Computed values

BiPt4Te8 (space group R-3m, rhombohedral) by r2SCAN+rVV10 -> average partial charge on bismuth by Bader partitioning 0.44 e, average partial charge on platinum by Bader partitioning -0.41 e, average partial charge on tellurium by Bader partitioning 0.15 e
Hf2Ti3Ga4 (space group P21/c, monoclinic) by r²SCAN -> average partial charge on hafnium by Bader partitioning 1.35 e, average partial charge on titanium by Bader partitioning 1.17 e, average partial charge on gallium by Bader partitioning -1.56 e
C12H15NO4 (space group P-1, triclinic) by r2SCAN+rVV10 -> average partial charge on carbon by Bader partitioning 0.17 e, average partial charge on hydrogen by Bader partitioning 0.07 e, average partial charge on oxygen by Bader partitioning -0.85 e, average partial charge on nitrogen by Bader partitioning 0.26 e
Sc12Ni6Au (space group Im-3, cubic) by r²SCAN -> average partial charge on scandium by Bader partitioning 1.28 e, average partial charge on nickel by Bader partitioning -1.87 e, average partial charge on gold by Bader partitioning -3.15 e
Zr3Ti2Bi3 (space group P63/mcm) by r²SCAN -> average partial charge on zirconium by Bader partitioning 0.95 e, average partial charge on titanium by Bader partitioning 0.91 e, average partial charge on bismuth by Bader partitioning -1.55 e
Ti13Nb3 (space group Amm2, orthorhombic) by r²SCAN -> average partial charge on titanium by Bader partitioning 0.26 e, average partial charge on niobium by Bader partitioning -1.12 e
Pd5Cu7 (space group C2/m) by r²SCAN -> average partial charge on palladium by Bader partitioning -0.26 e, average partial charge on copper by Bader partitioning 0.19 e
Ba8MgIn2 (space group Immm) by r²SCAN -> average partial charge on barium by Bader partitioning 0.77 e, average partial charge on magnesium by Bader partitioning -1.70 e, average partial charge on indium by Bader partitioning -2.24 e
RbCuS (space group Pnma, orthorhombic) by r2SCAN+rVV10 -> average partial charge on rubidium by Bader partitioning 0.81 e, average partial charge on copper by Bader partitioning 0.25 e, average partial charge on sulfur by Bader partitioning -1.07 e
SrNiCu3 (space group Cmcm, orthorhombic) by r²SCAN -> average partial charge on strontium by Bader partitioning 1.29 e, average partial charge on nickel by Bader partitioning -0.32 e, average partial charge on copper by Bader partitioning -0.32 e
Ni6SnAs (space group P4/mmm) by r²SCAN -> average partial charge on nickel by Bader partitioning -0.07 e, average partial charge on tin by Bader partitioning 0.57 e, average partial charge on arsenic by Bader partitioning -0.16 e
Pu2N2Te (space group I4/mmm, tetragonal) by r²SCAN -> average partial charge on plutonium by Bader partitioning 1.93 e, average partial charge on nitrogen by Bader partitioning -1.42 e, average partial charge on tellurium by Bader partitioning -1.02 e
BaCuBe2F8 (space group C2/m, monoclinic) by r2SCAN+U -> average partial charge on barium by Bader partitioning 1.77 e, average partial charge on copper by Bader partitioning 1.50 e, average partial charge on beryllium by Bader partitioning 1.78 e, average partial charge on fluorine by Bader partitioning -0.85 e
MnNp2Cl8 (space group C2/m, monoclinic) by r2SCAN+U+rVV10 -> average partial charge on manganese by Bader partitioning 1.46 e, average partial charge on neptunium by Bader partitioning 2.08 e, average partial charge on chlorine by Bader partitioning -0.70 e
C13H13N (space group P21, monoclinic) by r2SCAN+rVV10 -> average partial charge on carbon by Bader partitioning 0.07 e, average partial charge on hydrogen by Bader partitioning 0.03 e, average partial charge on nitrogen by Bader partitioning -1.29 e
YNi9Si3 (space group C2/m) by r²SCAN -> average partial charge on yttrium by Bader partitioning 1.74 e, average partial charge on nickel by Bader partitioning -0.27 e, average partial charge on silicon by Bader partitioning 0.23 e
CsUV3O11 (space group P21/c) by r2SCAN+rVV10 -> average partial charge on cesium by Bader partitioning 0.92 e, average partial charge on uranium by Bader partitioning 3.04 e, average partial charge on vanadium by Bader partitioning 2.33 e, average partial charge on oxygen by Bader partitioning -0.99 e
A15 Mo3Ga (space group Pm-3n) by r²SCAN -> average partial charge on molybdenum by Bader partitioning 0.10 e, average partial charge on gallium by Bader partitioning -0.29 e
Sc2AlGe2 (space group P4/mbm, tetragonal) by r²SCAN -> average partial charge on scandium by Bader partitioning 1.46 e, average partial charge on aluminum by Bader partitioning 0.90 e, average partial charge on germanium by Bader partitioning -1.91 e
Cs4CaCl6 (space group R-3c, rhombohedral) by r2SCAN+rVV10 -> average partial charge on cesium by Bader partitioning 0.86 e, average partial charge on calcium by Bader partitioning 1.58 e, average partial charge on chlorine by Bader partitioning -0.84 e
MnRhVO6 (space group P-31c, trigonal) by r2SCAN+U -> average partial charge on manganese by Bader partitioning 2.05 e, average partial charge on rhodium by Bader partitioning 1.51 e, average partial charge on vanadium by Bader partitioning 2.32 e, average partial charge on oxygen by Bader partitioning -0.98 e
Tl3Bi2PuSe6 (space group C2/m, monoclinic) by r2SCAN+rVV10 -> average partial charge on thallium by Bader partitioning 0.55 e, average partial charge on bismuth by Bader partitioning 1.15 e, average partial charge on plutonium by Bader partitioning 1.72 e, average partial charge on selenium by Bader partitioning -0.95 e
K2Tl2OsO6 (space group C2/m, monoclinic) by r²SCAN -> average partial charge on potassium by Bader partitioning 0.86 e, average partial charge on thallium by Bader partitioning 0.82 e, average partial charge on osmium by Bader partitioning 2.86 e, average partial charge on oxygen by Bader partitioning -1.03 e
Ca2Cu3AuGa4 (space group P-4m2) by r²SCAN -> average partial charge on calcium by Bader partitioning 1.41 e, average partial charge on copper by Bader partitioning -0.50 e, average partial charge on gold by Bader partitioning -1.06 e, average partial charge on gallium by Bader partitioning -0.07 e
PbSiO3 (space group P2/c, monoclinic) by r²SCAN -> average partial charge on lead by Bader partitioning 1.43 e, average partial charge on silicon by Bader partitioning 3.32 e, average partial charge on oxygen by Bader partitioning -1.59 e
Ti3TaFe2 (space group P4/mmm) by r²SCAN -> average partial charge on titanium by Bader partitioning 1.16 e, average partial charge on tantalum by Bader partitioning -0.78 e, average partial charge on iron by Bader partitioning -1.36 e
Na3Cr2H9 (space group P-3m1) by r²SCAN -> average partial charge on sodium by Bader partitioning 0.87 e, average partial charge on chromium by Bader partitioning 1.20 e, average partial charge on hydrogen by Bader partitioning -0.55 e
HfTi2Rh (space group P4/mmm, tetragonal) by r²SCAN -> average partial charge on hafnium by Bader partitioning -0.22 e, average partial charge on titanium by Bader partitioning 0.93 e, average partial charge on rhodium by Bader partitioning -1.65 e
C12H30N2O14 (space group P-1, triclinic) by r2SCAN+rVV10 -> average partial charge on carbon by Bader partitioning 0.49 e, average partial charge on hydrogen by Bader partitioning 0.17 e, average partial charge on oxygen by Bader partitioning -0.90 e, average partial charge on nitrogen by Bader partitioning 0.90 e
Zr2GaAl5 (space group Pbam, orthorhombic) by r²SCAN -> average partial charge on zirconium by Bader partitioning 0.87 e, average partial charge on gallium by Bader partitioning -0.98 e, average partial charge on aluminum by Bader partitioning -0.15 e
CuMo6Se6 (space group C2/m, monoclinic) by r2SCAN+rVV10 -> average partial charge on copper by Bader partitioning 0.42 e, average partial charge on molybdenum by Bader partitioning 0.66 e, average partial charge on selenium by Bader partitioning -0.73 e
Sr2Pd4Ga3Si (space group P-4m2, tetragonal) by r²SCAN -> average partial charge on strontium by Bader partitioning 1.41 e, average partial charge on palladium by Bader partitioning -0.90 e, average partial charge on gallium by Bader partitioning 0.23 e, average partial charge on silicon by Bader partitioning 0.09 e